{"compound": "TaSe2", "space_group": "P-6m2", "system": "+1.5% biaxial strain in the (0001) plane", "method": "r2SCAN+rVV10", "density of states within about 0.4 eV of the Fermi level [states/eV per atom]": 0.655}